DFT results

formula & space group & case & functional & result \\
\hline
tetragonal Fe₂Co₃Pt & P4mm & - & r2SCAN meta-GGA & DOS within ~0.2 eV of E_F 0.808 states/eV per atom; spin polarisation in the vicinity of the Fermi level -69.67 %; max. atomic spin moment m_s 3.134 Bohr magnetons \\
tetragonal Sr₂PdZnN & P4/mmm & - & MS-B86bl & DOS within ~0.2 eV of E_F 0.367 states/eV per atom \\
cubic HfAuZn₂ & F-43m & - & DFT (PBEsol) & DOS within ~0.2 eV of E_F 0.332 states/eV per atom; average band velocity magnitude at E_F 7.023 10⁵ m/s; intraband plasma frequency ω_p (isotropic average) 5.447 eV; ⟨ρλ⟩ (orientational average) 12.90 10⁻¹⁶ Ω m² \\
body-centered cubic vanadium & - & initial structure: BCC & HSE06 hybrid DFT & DOS within ~0.2 eV of E_F 1.172 states/eV per atom; average band velocity magnitude at E_F 6.303 10⁵ m/s \\